First-principles data

According to HISS, Sb on Si's site next to interstitial C in diamond cubic Si (Fd-3m) (net spin 1 μB at charge 0 and 0 μB at charge -1) (remark: the carrier moves to other atoms on the way, and a lower barrier may exist; such barriers missed their lab check, and real ones can be far lower) has a Marcus capture barrier (hole capture at charge -1) of 1.41 eV.